MoS2, Mo recoil, 2H, bonded to 6 S, 150-atom periodic cell, 0 K, lattice optimised with r2SCAN+rVV10, PKA direction about 3° off the backward extension of a bond, 42° from the closest bond, 47° off the c axis, path 1.3 Å from the S atom lying 3.8 Å ahead, ER = 27.1 eV (single run) by PBEsol on r²SCAN geometries (remark: not checked against measurements) → total formation energy of the relaxed residual defects 8.48 eV
HfO2, Hf recoil, monoclinic (baddeleyite), β = 99° with a < b < c, 7-coordinated by O, N = 192, T = 0 K, recoil direction d = [-1 -0.09 0.02], 47° from the direction to a bonded neighbour, 0.8 Å miss distance from the O atom 3.5 Å ahead, one trajectory, recoil energy 51.4 eV by HSE06 on r²SCAN geometries (remark: not checked against measurements) → total formation energy of the relaxed residual defects 12.06 eV
InGaAs2, Ga recoil, CuAu-ordered ZB, 4 As neighbours, 144 atoms, 0 K, ER = 13.1 eV along [0.79 -1 -0.08], 30° from the nearest bond, 0.6 Å impact parameter at the Ga atom 4.1 Å ahead, single run by RPBE on r²SCAN geometries (remark: not checked against measurements) → total formation energy of the relaxed residual defects 3.88 eV
GaP (F-43m), recoiling Ga atom, bonded to 4 P, 144-atom cell at 0 K, kicked along [-1 1 0.2], 43° from pointing at a bonded neighbour, on a line that passes 0.5 Å from the Ga atom 3.8 Å ahead, one trajectory after a recoil of 13.1 eV by HSE06 on r²SCAN geometries (remark: not checked against measurements) → total formation energy of the relaxed residual defects 6.54 eV
Si2N2O, Si recoil, sinoite structure, axes c < b < a, bonded to 3 N and 1 O, 200-atom cell at 0 K, recoil about 3° off [010] and 31° from pointing at a bonded neighbour, passing 0.9 Å from the N atom 1.5 Å ahead, single trajectory at 51.4 eV by PBEsol on r²SCAN geometries (remark: not checked against measurements) → total formation energy of the relaxed residual defects 13.03 eV
WS2, S recoil, 2H polytype, coordinated by 3 W, 150-atom supercell, T = 0 K, r2SCAN+rVV10 lattice parameters, recoil direction about 3° from [000-1] and 128° from the direction to a bonded neighbor, impact parameter 0.2 Å with the W atom 4.7 Å ahead, single trajectory at a recoil energy of 9.09 eV by HSE06 on r²SCAN geometries (remark: not checked against measurements) → total formation energy of the relaxed residual defects 6.57 eV
AlSb (F-43m), Sb recoil, struck atom bonded to 4 Al, 14.3 eV transferred, single event, 144 atoms per cell, 0 K, initial momentum along [0.17 -1 0.01], 48° off the direction to a bonded atom, Al lying 4.8 Å downrange at a lateral offset of 1.8 Å by HSE06 on r²SCAN geometries (remark: not checked against measurements) → total formation energy of the relaxed residual defects 7.22 eV
GaSb (F-43m), Sb recoil, 4-fold coordinated by Ga, 144 atoms in the cell, 0 K, knock-on direction ≈3° from [100] and 52° from an outward bond vector, Ga atom 4.7 Å ahead and 2.0 Å off that line, one run with recoil energy 13.1 eV by HSE06 on r²SCAN geometries (remark: not checked against measurements; the atoms were still rearranging at a trajectory's end) → total formation energy of the relaxed residual defects 1.56 eV